ωB97M-V//ωB97X-D3(BJ) predicts that gaseous Ni(CH3CH(CH3)O)(tmeda)Cl (tmeda: tetramethylethylenediamine) has an energy of the singlet relative to the triplet of 40.5 kJ/mol.

r²SCAN-D4//ωB97X-D3(BJ) gives gaseous Ni(SiHCl2)(dmap) (dmap: 1-dimethylamino-2-propoxide) (remark: a ground state's spin is unsure) an energy of the singlet relative to the triplet of -11.0 kJ/mol.